DFT results

Calculations on Cs6OBr3Cl (R-3c) with revPBE+D3(BJ) (remark: doubtful: it includes the strain energy of another functional's geometry) yield an energy of mixing from Cs6OCl4 and Cs6OBr4 in the R-3c structure of -4.565 meV/atom.